bare NiSi(010), in the setting Pnma, whose b is the shortest axis, surface Si atom (bonded to 4 Ni and Si, and to O of the adsorbate; 0.2 Å above the adsorbate-free surface's top heavy atom) beside intact adsorbed OH, coverage 0.89 per nm² by r2SCAN+rVV10 (remark: the thin slab distorts; the surface is metastable, as it has a lower form) => minimum bond distance r$_{min}$(Si–Ni) 2.26 Å, d$_{max}$(Si–Ni) 2.46 Å, d_Si-Si 2.50 Å, surface–adsorbate Si–O bond length 1.65 Å